DFT results

| Crystal | Symmetry | Case | Method | Isomer shift (IS) at the Sn site relative to CaSnO<sub>3</sub> or SnO<sub>2</sub> [mm/s] | ΔE<sub>Q</sub>(Sn) [mm/s] | Electric field gradient V<sub>zz</sub> at Sn [×10²¹ V/m²] | Electric field gradient asymmetry η at the tin nucleus |
|---|---|---|---|---|---|---|---|
| Sn<sub>2</sub>GaPd<sub>6</sub> | P-62m, hexagonal | 119Sn Mössbauer parameters | r2SCAN meta-GGA | 1.62 | -1.10 | 13.3 | 0.00 |
| SnScTe | P4/nmm, tetragonal | 119Sn Mössbauer parameters | r²SCAN+rVV10 | 2.09 | 1.32 | -16.0 | 0.00 |
| Sn<sub>3</sub>La<sub>5</sub>C | P6<sub>3</sub>/mcm, hexagonal | 119Sn Mössbauer parameters | r2SCAN meta-GGA | 1.97 | -1.39 | 16.4 | 0.41 |
| SnIr<sub>2</sub>BaSb | P2<sub>1</sub>/m, monoclinic | 119Sn Mössbauer parameters | r2SCAN meta-GGA | 1.75 | 0.68 | -8.20 | 0.01 |
| Sn<sub>3</sub>Ir<sub>2</sub>RuMg<sub>3</sub> | P-62m, hexagonal | 119Sn Mössbauer parameters | r2SCAN meta-GGA | 1.67 | -1.17 | 12.5 | 0.91 |
| SnGaAgS<sub>4</sub> | I-4, tetragonal | 119Sn Mössbauer parameters | r²SCAN+rVV10 | 1.39 | 0.15 | -1.84 | 0.00 |
| Ni2Fe3Sn(PO4)6 | R3 | 119Sn Mössbauer spectrum | r2SCAN meta-GGA | -0.24 | -0.07 | 0.83 | 0.00 |
| SnInY<sub>2</sub> | Amm2, orthorhombic | 119Sn Mössbauer parameters | r2SCAN meta-GGA | 1.81 | 0.76 | -9.19 | 0.02 |
| SnZn<sub>4</sub>Au<sub>5</sub> | P4/mmm, tetragonal | 119Sn Mössbauer parameters | r2SCAN meta-GGA | 2.82 | -0.14 | 1.66 | 0.00 |
| Ca2Ag3Sn4 | Fmmm | 119Sn Mössbauer spectrum | r2SCAN meta-GGA | 2.36 | 0.68 | -8.07 | 0.36 |
| KPuSn2Cl8 | P-1 | 119Sn Mössbauer spectrum | r2SCAN meta-GGA | 3.98 | 1.20 | -14.5 | 0.14 |
| VSnMnF<sub>6</sub> | P-31c, trigonal | 119Sn Mössbauer parameters | r2SCAN meta-GGA | 4.59 | 0.09 | -1.06 | 0.00 |